bare GaN(10-10) surface, surface N atom (bonded to 3 Ga, and to C of the adsorbate; 0.1 Å above the adsorbate-free surface's top heavy atom) beside reacted Pt(MeCp)Me3 (split into C8H13Pt (on Ga and N) and CH3 (on Ga)), surface concentration Γ = 1.01 nm⁻² by r2SCAN+rVV10 (remark: other products may be lower) => shortest N–Ga bond length 1.92 angstrom, N-Ga bond length (max) 2.01 angstrom, r(N_surf–C_ads) 1.49 angstrom